Computed values

Tl2MoO4 (C2) by r2SCAN meta-GGA -> spontaneous polarization Ps 4.2 μC/cm², upper bound on the polarization switching barrier 9.2 meV atom⁻¹, upper bound on the polar well depth 9.2 meV atom⁻¹, nonpolar reference energy per atom above the polar state 9.2 meV atom⁻¹